With r²SCAN+rVV10, we obtain for the band of the rock of CH3 bonded to C (mixed with the rock of CH2 bonded to C and N; the 2nd highest in wavenumber of 3 such; one mode per cell) at the reacting site after the step O-H* + SiMe3(NEt2) → O-SiMe2(NEt2)* + CH4 on hydroxylated (101) face of α-cristobalite SiO2 with 4.9 OH nm⁻² present as single silanols (lateral cell size 1.6 nm²) (remark: the product may have lower forms) a share of the named motion in the band of 47 %.

With DFT-r2SCAN, we obtain for an added Ni atom in a-SrTiO3 (charge state +1, averaged over the lowest-energy site in each cell) (remark: this method missed its lab check; a learned potential made the glass) a distance from Ni to its nearest atom of 1.88 Å.

With harmonic transition-state theory on rev-vdW-DF2, we obtain for the bond-breaking step that turns adsorbed SiCl2I2 into adsorbed SiClI2 plus chlorine adatom on Co/Si-terminated CoSi2(110) (remark: this method missed its lab check on barriers) a log10 of the forward rate constant in s⁻¹ (200 °C) of 7.9, a log10 of the forward rate constant in s⁻¹ (300 °C) of 8.9, a log10 of the forward rate constant in s⁻¹ (400 °C) of 9.6, a log10 of the backward rate constant in s⁻¹ (300 °C, per site at unit coverages) of -1.3 and a log10 of the reaction probability per collision from the gas (300 °C) of -0.3.

With binary-encounter-Bethe (BEB) theory on G0W0 levels//ωB97X-D3(BJ), we obtain for gaseous Co(O)H (name: hydridooxocobalt) (remark: not checked against measurements) a total electron-impact ionization cross section at 12 eV of 0.114 Å², a total electron-impact ionization cross section at 15 eV of 0.783 Å², a total electron-impact ionization cross section at 20 eV of 1.96 Å², a total electron-impact ionization cross section at 30 eV of 3.51 Å², a total electron-impact ionization cross section at 50 eV of 4.92 Å² and a total electron-impact ionization cross section at 70 eV of 5.39 Å².

Calculations on vanadium incorporated on the aluminum sublattice in sapphire (Al2O3) (energetically preferred configuration in each charge state) with DFT-HSE06 (remark: the supercell may bias an open shell's anisotropy; not checked against measurements) yield a transition level above the valence band top at a hydrostatic volume change of -1.5% (+1/0) of 2.720 eV, a transition level above the valence band top at a hydrostatic volume change of +1.5% (+1/0) of 2.657 eV, a transition level above the valence band top at -2% biaxial strain in the (001) plane (+1/0) of 2.718 eV, a transition level above the valence band top at +2% biaxial strain in the (001) plane (+1/0) of 2.444 eV, a transition level above the valence band top at -1% strain under uniaxial stress along [100] in the most favourable orientation (+1/0) of 2.710 eV and a transition level above the valence band top at +1% strain under uniaxial stress along [100] in the most favourable orientation (+1/0) of 2.659 eV.

With PBE0-D3(BJ)/SMD//B3LYP-D4, we obtain for the aqueous cleavage of the Zr-O bond of Zr(OH)F2-OZr(OH)3 (a cluster model of ZrO2) by F⁻ (3 further explicit waters, etchant at 1 mol/L, a path on which the metal first binds the new group) (remark: this method missed its lab check; includes the metal's uptake of water; the metal may hold too few waters; forms with a further bridge, which can be much lower, were left out) a Gibbs energy of the reactant complex relative to the separated reactants (25 °C) of -48.6 kJ/mol, a Gibbs energy of the first transition state relative to the separated reactants (Zr-F forms and H transfer, 25 °C) of -30.1 kJ/mol, a Gibbs energy of the first intermediate relative to the separated reactants (with the bond whole and a new group other than water on the metal, 25 °C) of -90.1 kJ/mol, a Gibbs energy of the second transition state relative to the separated reactants (H transfer, 25 °C) of -52.2 kJ/mol, a Gibbs energy of the second intermediate relative to the separated reactants (with the bond whole and a new group other than water on the metal, 25 °C) of -104.2 kJ/mol and a Gibbs energy of the third transition state relative to the separated reactants (Zr-O breaks, 25 °C) of -46.0 kJ/mol.

With r²SCAN with half a core hole, we obtain for an O atom (of a hydroxyl; neighbours Zn at 2.01 Å (which has 4 O), Zn at 2.05 Å (4 O), Zn at 2.16 Å (4 O); H at 1.002 Å; 1.0 Å from the defect) at interstitial H (charge +1; as a hydroxyl; nearest metals Zn at 2.3 Å, Zn at 2.3 Å, Zn at 2.4 Å, Zn at 2.6 Å and Zn at 2.9 Å) in amorphous gallium zinc oxide with an atomic Ga:Zn ratio of 1:5 (remark: such values missed their lab check; a learned potential made the glass) a shift of the onset of the O K-edge absorption (relative to the same atom without the defect) of 1.76 eV and a shift of the centroid of the O K-edge absorption (relative to the same atom without the defect) of 1.45 eV.

With BEEF-vdW on rescaled rev-vdW-DF2 geometries, we obtain for the Zr_Al defect 2.1 Å beneath the Al/Ni-terminated (110) surface of NiAl (remark: the same calculation in rev-vdW-DF2 missed its lab check on pure metals) a substitution energy (Zr taken from solid Zr, Al returned to solid Al) of 0.79 eV and a segregation energy (from the like site 4.2 Å deep, negative if this site is favored) of -0.27 eV.

Calculations on an O atom (bonded to 2 In and 2 Zn; 3.37 Å from the defect) at an O vacancy holding two H (charge +2; as one H on metal and a hydroxyl; the missing O was bonded to 1 In and 2 Zn; nearest metals Zn at 1.7 Å, In at 2.1 Å, Zn at 2.5 Å, In at 3.4 Å and In at 3.5 Å) in amorphous indium zinc oxide with an atomic In:Zn ratio of 2:1 with HSE06 on r²SCAN geometries (remark: such values missed their lab check; a learned potential made the glass) yield a quadrupole coupling C_Q of ¹⁷O of 1.81 MHz.

Calculations on an F atom (bonded to Hf, and to Ti of the surface; one of 3 alike) of intact adsorbed HfF4 on hydroxylated anatase TiO2(001), with 4.7 terminal OH per nm² (coverage 0.78 per nm²) with PBEsol ΔSCF on r²SCAN+rVV10 geometries (remark: not checked against measurements; the real surface's full reconstruction is left out) yield a core-level F 1s binding-energy shift (relative to F bonded to Hf in gaseous HfF4) of -2.31 eV.

With r²SCAN+rVV10, we obtain for the reaction In (adatom) + Ga (top layer) → In (top layer) + Ga (adatom) (incorporation of an adatom) on clean (110) surface of GaSb (1.58 nm² slab cell) (remark: not checked against measurements; includes a rearrangement of the surface) an incorporation energy (negative if favourable) of 0.30 eV.

With r²SCAN-D4/SMD//B3LYP-D4, we obtain for the Si–N bond-breaking reaction between OH⁻ and a cluster mimicking silicon nitride (Si(NH2)2(OH)-NHSiH3) under aqueous conditions (microsolvated by 4 extra waters, 1 mol/L etchant, associative route) (remark: this method missed its lab check; the change with temperature is unreliable; ωB97M-V's Si-N barriers are far below those from measured etch rates) a log10 of the Eyring rate per bond in s⁻¹ (80 °C, 1 mol/L of etchant) of 4.4.

Calculations on cyclo-CH2CH2CH2CH2CHCH/RuAl(110) (Al/Ru termination) with r²SCAN+rVV10//rev-vdW-DF2 (remark: the same calculation in rev-vdW-DF2 missed its lab check; the slab's lower magnetic state isn't used) yield an adsorption energy (negative if bound) of -1.41 eV and a formation energy (against CH4(g) and H2(g)) of 4.50 eV.

With HSE06 on r²SCAN geometries, we obtain for F on C's site at the C core of the Lomer edge dislocation in SiC (F-43m) (Burgers vector 1/2⟨110⟩, line along ⟨110⟩, glide plane (001), core structure: 5/7 ring, one defect per 12.3 Å of line) (remark: the same calculation in r2SCAN missed its lab check in Si; may be much too strong, as the cell's other dislocations add to the shear; the crystal between the cell's cores is strongly sheared) a binding energy to the dislocation (positive if they attract, Fermi level at mid-gap, charge +1 at the core and +2 in the bulk) of 2.26 eV, a binding energy to the dislocation (positive if they attract, charge +3) of 1.09 eV and a binding energy to the dislocation (positive if they attract, charge +1) of 2.38 eV.

With DFT-r2SCAN, we obtain for an added Ni atom in a-ZrSiO4 (charge state +3, averaged over the lowest-energy site in each cell) (remark: a learned potential made the glass; charge or spin leaves the guest in some cells; an electronic state is unsure) a Bader charge of Ni of 1.40 e and a net spin moment of 1 μB.

With rev-vdW-DF2, we obtain for SiH4 adsorbed on the Mo(321) surface precovered with 3.0 × 10^14 (CH3)3CN/cm² (simulation cell of 1.67 nm² in the surface plane) (remark: the layer rearranges into a higher form than its reference, and a lower one may exist; an adsorbed state may be short-lived; it may split as it lands; the layer has a lower arrangement that the search missed; the search may have missed a lower arrangement of the layer) a net Bader charge on the adsorbate of -0.73 e, a work function change on adsorption of 0.07 eV and a highest harmonic wavenumber of the adsorbate of 2102 cm-1.

Calculations on C on As's site next to Te on As's site in zinc-blende AlAs (F-43m) (charge 0, Cs symmetry, local vibrational mode: the highest of 13 found about its light atoms, mainly a stretch of Al-C) with RPBE at r²SCAN's lattice (remark: further local modes may be missing) yield a harmonic wavenumber (64-site cell, one k-point) of 639 cm-1.

With rev-vdW-DF2//r²SCAN+rVV10, we obtain for RuO4 adsorbed on Si(100)-(2×1), with one NH2 and one H on each dimer, and every NH2 on the same side of the row (coverage 0.85 per nm², reacted: split into RuO (on Si) and 3 × O (on Si), 3 Ru-O bonds opened) (remark: not checked against measurements; other products may be lower) a reactive adsorption energy from the gas (negative if exothermic) of -7.14 eV.

Calculations on magnesium incorporated on the aluminum sublattice adjacent to hydrogen at an interstitial site in AlN (charge -1, spin 1/2, about Cs symmetry, nucleus: Mg with 4 N at 2.02 to 2.05 Å, part of the defect, 2.32 Å from the atom with the most spin) with DD-PBE0 on HSE06 geometries (remark: this charge is never the stable one; the isotropic part lacks core polarization) yield an isotropic ²⁵Mg hyperfine coupling a of -0.23 MHz and an axial ²⁵Mg hyperfine coupling b (A∥ = a + 2b) of -0.18 MHz.

Calculations on an added Ti atom in a-Ta50C25N25 (initially placed in the largest voids and relaxed, averaged over sites) with PBEsol on r²SCAN geometries (remark: the same calculation in r2SCAN missed its lab check; a learned potential made the glass; a lower path may be missing; the glass settled further at some sites; an estimate, as the glass settled further at some sites; single hops understate the barrier to diffusion) yield a solution energy at the easiest hop's saddle (against bulk Ti) of 0.55 eV.

Calculations on the reaction Ga-O + CH3OH → Ga-OCH3 + H-O of one molecule with one Ga-O bond in amorphous phase of InGaZnO4 (site: 1.86 Å Ga–O bond (typical), attacked Ga CN 5 (O), leaving O with 2 Ga, 1 In and 1 Zn neighbours at 91°, 100° and 158° to the bond) with rev-vdW-DF2 on r²SCAN+rVV10 geometries (remark: the same calculation in r2SCAN+rVV10 missed its lab check on reaction energies; a learned potential made the glass; other bonds change too; the search is unsure in glasses with a metal; the attacked bond doesn't fully break; includes a lasting rearrangement of the glass) yield a reaction energy (from the free gas and the empty glass, negative if favourable) of 2.12 eV.

With ωB97X-D3(BJ), we obtain for the transition state of the gas-phase ligand metathesis of SiHCl(CH3)2 with BH3 yielding SiH2ClCH3 and BH2CH3 (reaction path with spin multiplicity 1) a B-C distance (forming bond) of 1.70 Å and a B-C Mayer bond order (forming bond) of 0.80.

Calculations on rhodium incorporated on the silicon sublattice in beta-Si3N4 (P63/m) (charge -2, spin 3/2, about Cs symmetry, nucleus: N with 2 Si at 1.64 to 1.65 Å and 1 Rh at 2.00 Å, 2.0 Å from the atom with the most spin) with PBEsol on HSE06 geometries yield an isotropic ¹⁴N hyperfine coupling a of 6.13 MHz, an axial ¹⁴N hyperfine coupling b (A∥ = a + 2b) of -1.54 MHz, a quadrupole coupling eQVzz/h of ¹⁴N of -1.09 MHz and a net spin on the atom (in its Voronoi cell) of 0.220 electrons.

Calculations on a single Cu atom adsorbed at an A-type, square-microfaceted step of Pd(111) with transition-state theory on RPBE with PBEsol's prefactor (remark: the same calculation in r2SCAN+rVV10 missed its lab check on barriers; the slab's magnetism may be an artefact) yield a rate per path of descending the step by a hop (25 °C) of 240000 s⁻¹, a rate per path of descending the step by a hop (100 °C) of 6.1e+06 s⁻¹, a rate per path of descending the step by a hop (250 °C) of 2.4e+08 s⁻¹ and a rate per path of descending the step by a hop (400 °C) of 1.9e+09 s⁻¹.